{"compound": "Zr3Al2", "space_group": "P42/mnm", "system": "cell and coordinates from the r²SCAN meta-GGA", "method": "r2SCAN + spin-orbit coupling", "Sharvin conductance per unit area through the (001) plane [×10¹⁵ S/m²]": 0.571, "Sharvin conductance per unit area through the (100) plane [×10¹⁵ S/m²]": 0.346, "Sharvin conductance per unit area through the (110) plane [×10¹⁵ S/m²]": 0.332, "Sharvin conductance per unit area through the (101) plane [×10¹⁵ S/m²]": 0.504, "Sharvin conductance per unit area through the (111) plane [×10¹⁵ S/m²]": 0.463}